When ZnHgMg2Se2S2 (space group C2) is calculated with WC, the alloy formation enthalpy from the I-42m parent compounds Mg2HgZnSe4 and Mg2HgZnS4 is 3.202 meV atom⁻¹, the hole effective mass mh* harmonically averaged over directions is 0.404 mₑ, the Hill shear modulus is 16.27 GPa, the Hill-averaged Young's modulus is 44.58 GPa, the max. Γ phonon freq. (computed cell) is 348.8 1/cm and the Poisson's ratio (Voigt–Reuss–Hill average) is 0.370.